According to rev-vdW-DF2//r²SCAN+rVV10, the reaction Sc* + F* + HNMe2(g) → Sc(NMe2)* + HF(g) at a top Sc atom (originally bonded to 5 F) on five-coordinate site of ScF₃(100) (1.62 nm² supercell) (remark: not checked against measurements; a state may be metastable) has a ΔE_rxn for the ligand-uptake step of 1.16 eV.
According to r²SCAN+rVV10, the reaction Cu(NMe3)* + NMe3(g) → Cu(NMe3)2* at a top Cu atom (originally bonded to 4 Cl) on CuCl₂ (001) surface (1.67 nm² supercell) (remark: not checked against measurements; a lower magnetic state may exist; a state may be metastable) has a ΔE_rxn for the ligand-uptake step of -0.04 eV.